DFT results

Formula & System & Functional & Remark & s contribution to the local spin moment in the PAW sphere [electrons] & n$_p$↑ − n$_p$↓ within the atomic PAW sphere [electrons] & Local d spin magnetization in the PAW sphere [electrons] \\
\hline
amorphous In-Ga-Zn oxide (In:Ga:Zn = 1:2:1) & Ga atom (neighbours O at 1.78, 1.79 and 1.89 Å; nearest metal Zn at 2.73 Å; 1.83 Å from the defect) at an O vacancy holding one H (charge 0; as H on metal; the missing O was bonded to 1 In and 2 Ga; nearest metals In at 1.5 Å, Ga at 1.8 Å, Zn at 2.3 Å, Ga at 2.8 Å and Zn at 3.7 Å) & LAK on r²SCAN geometries & a learned potential made the glass; this form is never the stable one in HSE06 & 0.025 & 0.063 & 0.017 \\